Simulation summary

Task: estimate the DD-r2SCAN result for Rh_{Hf} in monoclinic hafnium oxide in No. 14 (μ_tot(q = -3) = 0 μB, μ_tot(q = -4) = 1 μB, q = -3 in a metastable atomic configuration) (remark: a lower electronic state was found; one charge is never the lowest (negative U); the host also self-traps holes; such values missed their lab check).
Answer: emission FWHM at 0 K for hole capture in charge state -4 0.51 eV

Q: What does DD-r2SCAN give for the B_{Si}–V_{O} pair in quartz (silica) in No. 154 (μ_tot(q = +1) = 0 μB, μ_tot(q = 0) = 1 μB, q = +1 in a metastable atomic configuration) (remark: such values missed their lab check)?
A: The emission FWHM at 0 K for hole capture in charge state 0 is 0.77 eV.

Q: What does DD-r2SCAN give for Cᵢ in β-silicon nitride (μ_tot(q = -3) = 1 μB, μ_tot(q = -4) = 0 μB, q = -3 in a metastable atomic configuration) (remark: one charge is never the lowest (negative U); the same atoms are lower as another defect; an unsure charge correction; such values missed their lab check)?
A: The emission FWHM at 0 K for hole capture in charge state -4 is 0.70 eV.

Task: estimate the HSE result for interstitial W in diamond cubic Si in Fd-3m (net spin 1 μB at charge +1 and 0 μB at charge 0) (remark: such values missed their lab check).
Answer: emission linewidth at 0 K for electron capture by the +1 charge state 0.11 eV and emission FWHM at 0 K for hole capture in charge state 0 0.11 eV